W-doped Σ5 (001) twist grain boundary in fcc Ir, substituted for Ir where the boundary is most open, one solute atom per 0.74 nm² of grain boundary by r2SCAN meta-GGA (remark: this method missed its lab check) => segregation energy from a substitutional site in bulk Ir (negative if bound) 0.30 eV